{"compound": "Zr5Hf2C3N4", "space_group": "#8", "system": "neutral Zr monovacancy (site 3 of 5), cell size N_atoms = 42", "method": "DFT (PBEsol)", "electronic DOS in a window of about ±0.4 eV centered on the Fermi energy [states/eV per atom]": 0.220}
{"compound": "Cu3Ca", "space_group": "#166", "system": "Hf on the Ca site, sublattice concentration 1/8", "method": "DFT (r2SCAN)", "electronic DOS in a window of about ±0.4 eV centered on the Fermi energy [states/eV per atom]": 0.403}
{"compound": "NbNaCs2OF5", "space_group": "#107", "system": "neutral F monovacancy (next to 1 Na and 1 Nb), cell size N_atoms = 30", "method": "DFT (PBEsol)", "remark": "doubtful: the average over energy may be far from the value at the Fermi level itself, and can even change the other way", "electronic DOS in a window of about ±0.4 eV centered on the Fermi energy [states/eV per atom]": 0.380}
{"compound": "Sc8As3SeS4", "space_group": "#166", "method": "MGGAC", "electronic DOS in a window of about ±0.4 eV centered on the Fermi energy [states/eV per atom]": 0.402}
{"compound": "Cu3Ag2", "space_group": "#69", "method": "DFT (r2SCAN)", "electronic DOS in a window of about ±0.4 eV centered on the Fermi energy [states/eV per atom]": 0.263}
{"compound": "Sn2GeSi", "space_group": "#40", "system": "neutral Ge self-interstitial, cell size N_atoms = 32", "method": "optPBE-vdW", "electronic DOS in a window of about ±0.4 eV centered on the Fermi energy [states/eV per atom]": 0.193}
{"compound": "Sr3La3ScSe8", "space_group": "R-3m", "system": "neutral La vacancy, 30-atom cell", "method": "AM05", "electronic DOS in a window of about ±0.4 eV centered on the Fermi energy [states/eV per atom]": 0.201}
{"compound": "Ti2CAs", "space_group": "#194", "system": "Al on the As site, 5.56% Al doping", "method": "DFT (r2SCAN)", "electronic DOS in a window of about ±0.4 eV centered on the Fermi energy [states/eV per atom]": 0.520}
{"compound": "La4InGe", "space_group": "P21/m", "system": "Ba substituting for La (next to 2 Ge and 1 In), 1 in 16", "method": "DFT (r2SCAN)", "electronic DOS in a window of about ±0.4 eV centered on the Fermi energy [states/eV per atom]": 1.016}
{"compound": "AlGa2As3", "space_group": "#22", "method": "OFR2", "electronic DOS in a window of about ±0.4 eV centered on the Fermi energy [states/eV per atom]": 0.337}
{"compound": "LaPd4Ge2", "space_group": "P42/mnm", "system": "Al substituting for Ge, 1 in 8", "method": "DFT (r2SCAN)", "electronic DOS in a window of about ±0.4 eV centered on the Fermi energy [states/eV per atom]": 0.512}
{"compound": "BiAu2Pd2", "space_group": "#127", "system": "In on the Au site, sublattice concentration 1/12", "method": "optB88-vdW", "electronic DOS in a window of about ±0.4 eV centered on the Fermi energy [states/eV per atom]": 0.412}
{"compound": "Hf2Be17", "space_group": "#166", "system": "Ta on the Hf site, sublattice concentration 1/4", "method": "HLE17", "electronic DOS in a window of about ±0.4 eV centered on the Fermi energy [states/eV per atom]": 0.169}
{"compound": "PdNi7Ge4", "space_group": "Pm", "system": "Ir substituting for Ni (site 2 of 7), 1 in 14", "method": "r2SCAN+rVV10", "electronic DOS in a window of about ±0.4 eV centered on the Fermi energy [states/eV per atom]": 0.422}
{"compound": "Ni2TaTiSi2", "space_group": "#38", "system": "neutral Si monovacancy (10-fold site), cell size N_atoms = 24", "method": "DFT (PBEsol)", "electronic DOS in a window of about ±0.4 eV centered on the Fermi energy [states/eV per atom]": 0.668}
{"compound": "B2 AlPd", "space_group": "#221", "system": "Pt on the Pd site, sublattice concentration 1/16", "method": "DFT (r2SCAN)", "electronic DOS in a window of about ±0.4 eV centered on the Fermi energy [states/eV per atom]": 0.321}
{"compound": "211 MAX phase AlNb2C", "method": "mBEEF", "electronic DOS in a window of about ±0.4 eV centered on the Fermi energy [states/eV per atom]": 0.349}
{"compound": "NbNi2Si2", "space_group": "I4/mmm", "system": "Co substituting for Ni, 1 in 10", "method": "TM", "electronic DOS in a window of about ±0.4 eV centered on the Fermi energy [states/eV per atom]": 0.538, "spin polarization near the Fermi level [%]": -6.39, "total magnetic moment per cell [μ_B]": 1.776, "largest local spin magnetic moment μ_spin [μ_B]": 0.786}
{"compound": "ThRh4B4", "space_group": "P42/nmc", "method": "DFT (r2SCAN)", "electronic DOS in a window of about ±0.4 eV centered on the Fermi energy [states/eV per atom]": 0.389}
{"compound": "β′-Mg9Si5", "system": "Zn on the Mg site (4-fold site), sublattice concentration 1/18", "method": "hybrid DFT (HSE06)", "electronic DOS in a window of about ±0.4 eV centered on the Fermi energy [states/eV per atom]": 0.046}
{"compound": "CrMo3Hf2", "space_group": "#166", "system": "neutral antisite Cr on the Mo sublattice, cell size N_atoms = 24", "method": "hybrid DFT (HSE06)", "electronic DOS in a window of about ±0.4 eV centered on the Fermi energy [states/eV per atom]": 0.456}
{"compound": "W3TaSe7Te", "space_group": "#156", "system": "S on the Te site, sublattice concentration 1/4", "method": "rVV10", "electronic DOS in a window of about ±0.4 eV centered on the Fermi energy [states/eV per atom]": 0.229}
{"compound": "Co3Fe5B4", "space_group": "#8", "system": "Mn on the Fe site (site 4 of 5), sublattice concentration 1/15", "method": "r2SCAN+rVV10", "electronic DOS in a window of about ±0.4 eV centered on the Fermi energy [states/eV per atom]": 0.531, "spin polarization near the Fermi level [%]": -50.11, "total magnetic moment per cell [μ_B]": 47.73, "largest local spin magnetic moment μ_spin [μ_B]": 2.739}
{"compound": "Zr4AuGe", "space_group": "P4/mcc", "system": "Bi substituting for Ge, 1 in 4", "method": "BEEF-vdW", "electronic DOS in a window of about ±0.4 eV centered on the Fermi energy [states/eV per atom]": 0.939}